1. (112̄0) ordered Mg₀.₅Zn₀.₅Te surface (space group P3m1, no. 156), 6.6 Å slab: HSE06@PBE ionisation energy 6.08 eV
2. (112̄0) InAl₂AsSb₂ surface (space group P3m1, no. 156), 6.6 Å slab: LDA electron affinity (EA) 4.76 eV
3. Ga2AlP2As (space group P3m1), Ge substituting for P (next to 3 Al and 1 Ga), 1 in 8: SCAN (remark: doubtful) cell spin magnetic moment 0.110 μ_B, largest on-site spin moment 0.011 μ_B
4. ordered GaP₀.₅Sb₀.₅ (space group R3m, no. 160), sulfur dopant on a phosphorus site (SP) (site 1 of 2), 25% S doping: PBE (remark: doubtful) cell spin magnetic moment 0.102 μ_B, largest on-site spin moment 0.034 μ_B
5. alpha-LiH₂N, neutral vacant nitrogen site (VN), 32 atoms per supercell: PBEsol cell spin magnetic moment 1 μ_B, largest on-site spin moment 0.030 μ_B
6. Ge₄SSe₂Te (space group Pm, no. 6), neutral sulfur-on-selenium antisite defect (SSe) (site 1 of 2), 32 atoms per supercell: optB88-vdW calculated largest eigenvalue gap in the neighborhood of the Fermi level 0.711 eV, calculated HOMO-LUMO gap 0.711 eV
7. (0 1 0) LaAu surface (space group Cmcm, no. 63), 5.7 Å slab: SevenNet-0 (machine-learned potential) surface energy 0.41 J m⁻²
8. BaSnHfZrO₆ (space group Fmm2, no. 42): PBEsol average electron effective mass 0.79 m_0
9. (0 1 0) ordered Rb₀.₄K₀.₆Cl surface (space group C2/m, no. 12), 8.0 Å slab: PBEsol electron affinity (EA) 1.25 eV
10. GeSi3 (space group R3m): PBEsol lattice parameter a 3.888 Å, length of lattice vector c 19.03 Å, density 3.136 g/cm3, average nearest-neighbour interatomic distance 2.366 Å, shortest distance between non-H atoms 2.351 Å
11. C15 ZrV₂ (space group Fd3̄m, no. 227), neutral zirconium-on-vanadium antisite defect (Zr_V), V-rich limit, 24-atom supercell: PBEsol ΔE_f 0.50 eV
12. Pb6Zn2Se3Te5 (space group Amm2): SevenNet-0 (machine-learned potential) highest zone-center phonon frequency of the computed cell 235.1 cm⁻¹
13. Na₂ZnS₂ (space group Ibam, no. 72), neutral vacant sulfur site (VS), 30 atoms per supercell: PBE maximum change in position of a host atom 0.454 Å
14. (112̄0) Ga₂BAs₃ surface (space group P3m1, no. 156), 5.8 Å slab: HSE06 calculated band-gap energy 0.70 eV
15. Hf5AlN8 (space group I-4m2), far pair: r2SCAN largest on-site spin moment 0.059 μ_B
16. PdSi (space group P213), Ge substituting for Si, 1 in 16: PBE near-Fermi-level density of states (DOS, window half-width ≈ 0.4 eV) 0.379 states/eV per atom
17. NaLiTa₂O₆ (space group R3, no. 146): PBEsol (remark: doubtful) directionally averaged hole effective mass (harmonic mean) 2.180 m_0
18. InGa₂N₃ (space group Cm, no. 8): PBEsol average volume per atom 12.7 Å³ per atom
19. alpha-cesium chloride (space group Pm3̄m, no. 221): PET-OMAD-S (machine-learned potential) bulk elastic modulus 18 GPa [lab value: bulk modulus = 18 GPa (CsCl structure, 298 K, adiabatic)]
20. InGaAlSb₃ (space group Imm2, no. 44): PBEsol calculated smallest direct gap 0.187 eV
21. MgZn₂O₃ (space group P2₁, no. 4), neutral vacant magnesium site (VMg), 24 atoms per supercell: PBEsol cell spin magnetic moment 2 μ_B, largest on-site spin moment 0.407 μ_B
22. alpha-lead(II) oxide, neutral vacant oxygen site (VO), 32 atoms per supercell: rev-vdW-DF2 mean outward relaxation of the nearest neighbours around the defect -0.058 Å, maximum change in position of a host atom 0.058 Å
23. ordered Sn₀.₅Si₀.₅O₂ (space group P4̄2₁m, no. 113): rigid-ion Morse (force field) average volume per atom 10.1 Å³ per atom
24. Al₃As₂Sb (space group I4̄m2, no. 119), neutral aluminum-on-antimony antisite defect (AlSb), 30-atom host supercell, chemical potentials taken from the elemental phases: LDA (remark: doubtful: it includes the strain energy of another functional's geometry) ΔE_f 2.68 eV